Calculated properties

r2SCAN meta-GGA predicts that the (111) surface of Pr3Tl5 (Cmcm) (ending in Tl over Tl and Pr) has a mean tensile surface stress (τ_11 + τ_22)/2 of 0.8 N/m. r2SCAN+U gives a random alloy of ZnV1.75Al0.25O4 (I41/a) a volume per atom of 10 Å3/atom.